Simulation summary

## SnPb₆GeSe₈ (space group Cm)
LDA results
remark: doubtful: it includes the strain energy of another functional's geometry
energy of mixing from Pb3GeSe4 and SnPb3Se4 in the C2/m structure: -0.075 meV/atom